When the (112) surface of BeSiAs2 [P-4m2] is calculated with DFT-r2SCAN, the ionization potential (IP) is 5.4 eV.
When the (10-12) surface of Mn5Si3-type Zr5Si3 [P6_3/mcm, no. 193] is calculated with DFT-r2SCAN, the specific surface energy is 1.9 J/m^2.
When MoBO3 [R-3c, no. 167] is calculated with DFT-r2SCAN, the shear modulus of elasticity is 77 GPa and the E is 205 GPa.
We ran r²SCAN+U on Cu3CdO4 [Pm-3n, no. 223] and found that its D_calc is 7.13 g cm⁻³ and its E_hull (compound itself excluded from the hull) is 58 meV per atom.
We ran DFT-HSE06 on (NO)(SO3F) [P1, no. 1] and found that its calculated band gap Eg is 3.4 eV.
When Ti2InC [P6_3/mmc, no. 194] (element: In) is calculated with r²SCAN, harmonic, the lowest zone-centre optical mode frequency calculated with r2SCAN (negative if imaginary) is 67 1/cm, the highest Γ-point phonon frequency without LO-TO splitting (r2SCAN) is 632 1/cm, the DFT (r2SCAN) frequency of the lowest-lying period-doubling lattice mode (imaginary taken as negative) is 43 1/cm, the phonon ω_min (r2SCAN, negative if imaginary, else 0) is 0 1/cm, the highest phonon frequency calculated with r2SCAN is 652 1/cm and the average phonon frequency (r2SCAN) is 313 1/cm.
When the (010) surface of TeOBr2 [Imm2, no. 44] is calculated with r²SCAN+rVV10, the specific surface energy is 0.1 J/m^2.
When AgAl2Ge2As5 [C2, no. 5] is calculated with DFT-r2SCAN, the enthalpy of formation is -0.2 eV atom⁻¹.
When BaCaTaN3 [P2_1, no. 4] is calculated with DFT-HSE06, the calculated minimum direct band gap is 3.57 eV.
When Tl2TiTa2WO11 [C2/c, no. 15] is calculated with DFT-r2SCAN, the net spin moment is 0.0 μ_B/atom.
When LiCu2Sn [P6_3/mmc, no. 194] is calculated with DFT-r2SCAN, the enthalpy of formation is -0.2 eV atom⁻¹.
We ran DFT-PBEsol on the (010) surface of TaW2B [Cmcm, no. 63] and found that its E_vac − EF is 5.1 eV.
When Sc2HfO5 [Cmcm] is calculated with DFT-r2SCAN, the D_calc is 5.40 g cm⁻³, the E_hull (compound itself excluded from the hull) is 17 meV per atom and the atomisation energy per atom is 7.40 eV atom⁻¹.
We ran DFT-r2SCAN on the (10-10) surface of MoO3 [P63/m] and found that its specific surface energy is 0.2 J/m^2.
When CaLuHf2N4 [R-3m] (wavelength: 1240, thickness: 10) is calculated with DFT-r2SCAN, the smallest principal value of ħω_p is 3.65 eV, the intermediate principal plasma energy normalized to the largest is 1, the spectral width of the transparent region above the lowest plasmon frequency is 1.00 eV, the reflectance at 1240 nm is 91 %, the quasi-static Q_LSPR (−ε1/ε2) at 1240 nm is 4.02 and the CIELAB lightness is 34.
When the (210) surface of Sc4Pt4Sb3Te [P-43m, no. 215] is calculated with DFT-r2SCAN, the specific surface energy is 1.1 J/m^2.
We ran r²SCAN+rVV10 on Sr2NdO3 [Immm, no. 71] and found that its volume is 16 Å³/atom.
We ran r²SCAN, of the electrons alone, at long wavelengths on LiVO3 [P2_1, no. 4] and found that its birefringence δ is 0.137 and its refractive index is 1.762.
We ran r²SCAN+rVV10 on In3Ta2O6 [C2/m, no. 12] and found that its D_calc is 7.57 g cm⁻³, its E_hull (compound itself excluded from the hull) is 65 meV per atom, its atomisation energy per atom is 6.03 eV atom⁻¹ and its density of states at the Fermi energy is 0.12 per eV per atom.
We ran DFT-r2SCAN on the (10-12) surface of Tc2Os3C [P6_3/mmc, no. 194] and found that its specific surface energy is 2.8 J/m^2.
We ran DFT-r2SCAN on TlGaF6 [R-3] and found that its r2SCAN-calculated ε_inf is 2.55.
We ran DFT-r2SCAN on Zr3GaB [Pm-3m, no. 221] and found that its shear modulus of elasticity is 84.4 GPa and its E is 205 GPa.
We ran r²SCAN, with independent particles on InN [P6_3mc, no. 186] and found that its film extinction coefficient at 193 nm is 1.20 and its 193 nm refractive index (RI) of the film is 2.07.
We ran r²SCAN+rVV10 on Hg2SiTe4 [I-4, no. 82] (temperature: 300) and found that its lattice thermal conductivity along the most conductive direction at 300 K (BTE, r2SCAN) is 1.32 W m⁻¹ K⁻¹, its directionally averaged lattice thermal conductivity κl at 300 K for a monoisotopic composition (Peierls–Boltzmann equation, r2SCAN) is 1.17 W m⁻¹ K⁻¹, its r2SCAN BTE 4ph share of heat-carrying phonon scattering at T = 300 K is 16.7 %, its phonon MFP at 50% of cumulative κL at 300 K from the Boltzmann transport equation with r2SCAN is 87.9 nm, its lattice thermal conductivity along the a axis at 300 K from the Boltzmann transport equation with r2SCAN is 1.32 W m⁻¹ K⁻¹ and its κ_lat,b (300 K, BTE, r2SCAN) is 1.32 W m⁻¹ K⁻¹.
When the (111) surface of TaNb2B2 [P4/mbm] is calculated with DFT-r2SCAN, the E_vac − EF is 4.4 eV.
We ran r²SCAN+D4 on AuI [Cmcm, no. 63] and found that its enthalpy of formation is 0.0 eV atom⁻¹. When AuI (P42/ncm) is measured, the formation enthalpy is 0.2 kcal/mol (298 K).
We ran DFT-HSE06 on CsDySb2Te5 [Pnma] (remark: 4f levels left out) and found that its calculated minimum direct band gap is 1.33 eV.
When Mn2Co7Ge3 [I4/mmm, no. 139] is calculated with DFT-r2SCAN, the net spin moment is 1.3 μ_B/atom.
We ran DFT-r2SCAN on Sr20La7O26 [Fm-3m, no. 225] and found that its enthalpy of formation is -2.9 eV atom⁻¹.
When Gd2Si2O7 [P2_1/c, no. 14] is calculated with DFT-HSE06, the calculated band gap Eg is 6.4 eV.
We ran r²SCAN+rVV10 on WO2 [R3m, no. 160] (temperature: 300) and found that its lattice thermal conductivity along the most conductive direction at 300 K (BTE, r2SCAN) is 268.01 W m⁻¹ K⁻¹, its directionally averaged lattice thermal conductivity κl at 300 K for a monoisotopic composition (Peierls–Boltzmann equation, r2SCAN) is 193.41 W m⁻¹ K⁻¹, its r2SCAN BTE 4ph share of heat-carrying phonon scattering at T = 300 K is 1.8 %, its phonon MFP at 50% of cumulative κL at 300 K from the Boltzmann transport equation with r2SCAN is 208.5 nm, its lattice thermal conductivity along the a axis at 300 K from the Boltzmann transport equation with r2SCAN is 268.01 W m⁻¹ K⁻¹ and its κ_lat,b (300 K, BTE, r2SCAN) is 268.01 W m⁻¹ K⁻¹.
When Hf2N [Pnnm, no. 58] (treated as non-magnetic) is calculated with DFT-r2SCAN, the D_calc is 13.41 g cm⁻³, the atomisation energy per atom is 7.19 eV atom⁻¹ and the density of states at the Fermi energy is 0.375 per eV per atom.